At the r²SCAN+U level, CrNiTeO6 (P-31c, trigonal) shows a 3d orbital population per Ni atom (occupied states) of 8.2, a band center ε_3d − E_F of occupied Ni states of -2.90 eV, a 3d orbital population per Cr atom (occupied states) of 3.9, a band center ε_3d − E_F of occupied Cr states of -3.09 eV, a 5s orbital population per Te atom (occupied states) of 0.7 and a band center ε_5s − E_F of occupied Te states of -10.04 eV.
At the r²SCAN+U+rVV10 level, Co2CuBaCl8 (P-1, triclinic) shows a 3p orbital population per Cl atom (occupied states) of 5.6 and a Cl 3p-band center vs. VBM (occupied states) of -2.53 eV.
At the r²SCAN level, BaCoNiAs2 (I-4m2) shows a 4s orbital population per As atom (occupied states) of 1.7, a band center ε_4s − E_F of occupied As states of -11.59 eV, a 4p orbital population per As atom (occupied states) of 4.2 and a band center ε_4p − E_F of occupied As states of -3.74 eV.
At the r²SCAN level, InTaRh2 (Pmmm, orthorhombic) shows a 5p orbital population per In atom (occupied states) of 2.2 and a band center ε_5p − E_F of occupied In states of -4.06 eV.
At the r²SCAN level, Zn2Li8Ge3 (R-3c, rhombohedral) shows a 3d orbital population per Zn atom (occupied states) of 10, a band center ε_3d − E_F of occupied Zn states of -7.68 eV, a 4s orbital population per Ge atom (occupied states) of 1.6, a band center ε_4s − E_F of occupied Ge states of -8.58 eV, a 4p orbital population per Ge atom (occupied states) of 4.3 and a band center ε_4p − E_F of occupied Ge states of -2.31 eV.
According to r²SCAN+rVV10, Ti3TaS8 (R-3m) has a 3d orbital population per Ti atom (occupied states) of 2.7, a 5d orbital population per Ta atom (occupied states) of 3.6, a 3p orbital population per S atom (occupied states) of 4.5 and a band center ε_3p − E_F of occupied S states of -3.48 eV.
According to r²SCAN+rVV10, C10H14CuIS2 (C2/m, monoclinic) has a 3d orbital population per Cu atom (occupied states) of 9.8, a Cu 3d-band center vs. VBM (occupied states) of -1.33 eV, a 2p orbital population per C atom (occupied states) of 3.1, a 1s orbital population per H atom (occupied states) of 0.7, a H 1s-band center vs. VBM (occupied states) of -6.40 eV and a 3p orbital population per S atom (occupied states) of 4.1.
At the r²SCAN+U level, MoBi3O7 (C2, monoclinic) shows a 6s orbital population per Bi atom (occupied states) of 1.8, a Bi 6s-band center vs. VBM (occupied states) of -8.93 eV, a 6p orbital population per Bi atom (occupied states) of 1.3, a Bi 6p-band center vs. VBM (occupied states) of -4.46 eV, a 4d orbital population per Mo atom (occupied states) of 3.5 and a Mo 4d-band center vs. VBM (occupied states) of -4.66 eV.
At the r²SCAN level, D0c AlPt3 shows a 5d orbital population per Pt atom (occupied states) of 9.0, a band center ε_5d − E_F of occupied Pt states of -3.55 eV, a 3p orbital population per Al atom (occupied states) of 2.1 and a band center ε_3p − E_F of occupied Al states of -4.95 eV.
At the r²SCAN+rVV10 level, InLaGeSe4 (P21, monoclinic) shows a 4s orbital population per Ge atom (occupied states) of 1.3, a Ge 4s-band center vs. VBM (occupied states) of -9.69 eV, a 4p orbital population per Ge atom (occupied states) of 2.3, a 4p orbital population per Se atom (occupied states) of 4.5 and a Se 4p-band center vs. VBM (occupied states) of -2.43 eV.
According to r²SCAN, Ti2Fe2IrPdAl2 (P-4m2) has a 4d orbital population per Pd atom (occupied states) of 9.2, a band center ε_4d − E_F of occupied Pd states of -4.49 eV, a 3p orbital population per Al atom (occupied states) of 2.5 and a band center ε_3p − E_F of occupied Al states of -3.58 eV.
At the r²SCAN level, Ga3Pt4MnSr2 (P-4m2, tetragonal) shows a 3d orbital population per Mn atom (occupied states) of 5.5, a band center ε_3d − E_F of occupied Mn states of -3.41 eV, a 5d orbital population per Pt atom (occupied states) of 9.1, a band center ε_5d − E_F of occupied Pt states of -3.64 eV, a 4s orbital population per Ga atom (occupied states) of 1.4 and a band center ε_4s − E_F of occupied Ga states of -6.76 eV.
At the r²SCAN+U level, V4La11O26 (P-1, triclinic) shows a 2p orbital population per O atom (occupied states) of 4.8 and a band center ε_2p − E_F of occupied O states of -4.45 eV.
According to r²SCAN, SnZnLa (P63/mmc, hexagonal) has a 5d orbital population per La atom (occupied states) of 2.3, a band center ε_5d − E_F of occupied La states of -1.73 eV, a 4f orbital population per La atom (occupied states) of 0.1, a band center ε_4f − E_F of occupied La states of -1.56 eV, a 3d orbital population per Zn atom (occupied states) of 9.9 and a band center ε_3d − E_F of occupied Zn states of -7.53 eV.
According to r²SCAN, NiPtCu (I4mm) has a 3d orbital population per Ni atom (occupied states) of 8.8, a band center ε_3d − E_F of occupied Ni states of -1.89 eV, a 5d orbital population per Pt atom (occupied states) of 9.1, a band center ε_5d − E_F of occupied Pt states of -3.60 eV, a 3d orbital population per Cu atom (occupied states) of 9.7 and a band center ε_3d − E_F of occupied Cu states of -2.71 eV.
According to r²SCAN, Sr3Pt2Si4 (C2/m) has a 5d orbital population per Pt atom (occupied states) of 9.2, a band center ε_5d − E_F of occupied Pt states of -3.76 eV, a 3p orbital population per Si atom (occupied states) of 3.3 and a band center ε_3p − E_F of occupied Si states of -2.99 eV.
According to r²SCAN+rVV10, Ag3Cs3As2 (R-3m, rhombohedral) has a 4p orbital population per As atom (occupied states) of 4.4 and an As 4p-band center vs. VBM (occupied states) of -1.16 eV.
According to r²SCAN+rVV10, NiCo5Te12 (C2/m) has a 5p orbital population per Te atom (occupied states) of 4.2 and a band center ε_5p − E_F of occupied Te states of -3.29 eV.
At the r²SCAN level, Li3PaPu2S6 (C2/m) shows a 6d orbital population per Pa atom (occupied states) of 2.5, a 5f orbital population per Pa atom (occupied states) of 1.8, a band center ε_5f − E_F of occupied Pa states of -1.59 eV, a 6d orbital population per Pu atom (occupied states) of 1.9, a 5f orbital population per Pu atom (occupied states) of 5.5 and a band center ε_5f − E_F of occupied Pu states of -0.92 eV.
At the r²SCAN+rVV10 level, Ba2IrSbN (P4/mmm) shows a 5p orbital population per Sb atom (occupied states) of 4.4, a band center ε_5p − E_F of occupied Sb states of -1.54 eV, a 2p orbital population per N atom (occupied states) of 4.1 and a band center ε_2p − E_F of occupied N states of -4.68 eV.
According to r²SCAN, MgSc5S6 (C2/m) has a 3d orbital population per Sc atom (occupied states) of 2.0, a 3p orbital population per S atom (occupied states) of 4.9 and a band center ε_3p − E_F of occupied S states of -5.62 eV.
According to r²SCAN, Mn2ErGe2 (I4/mmm, tetragonal) has a 5d orbital population per Er atom (occupied states) of 2.1, a band center ε_5d − E_F of occupied Er states of -2.94 eV, a 3d orbital population per Mn atom (occupied states) of 5.6, a band center ε_3d − E_F of occupied Mn states of -3.09 eV, a 4s orbital population per Ge atom (occupied states) of 1.4 and a band center ε_4s − E_F of occupied Ge states of -9.46 eV.
At the r²SCAN level, NiTh2B10 (Pbam, orthorhombic) shows a 6d orbital population per Th atom (occupied states) of 2.2, a band center ε_6d − E_F of occupied Th states of -4.56 eV, a 5f orbital population per Th atom (occupied states) of 0.7, a band center ε_5f − E_F of occupied Th states of -2.47 eV, a 3d orbital population per Ni atom (occupied states) of 8.6 and a band center ε_3d − E_F of occupied Ni states of -3.12 eV.
At the r²SCAN+rVV10 level, IrCs2I2Br4 (I4/mmm, tetragonal) shows a 5p orbital population per Cs atom (occupied states) of 6.0, a band center ε_5p − E_F of occupied Cs states of -7.15 eV, a 5d orbital population per Ir atom (occupied states) of 7.5, a band center ε_5d − E_F of occupied Ir states of -2.59 eV, a 5p orbital population per I atom (occupied states) of 5.2 and a band center ε_5p − E_F of occupied I states of -1.61 eV.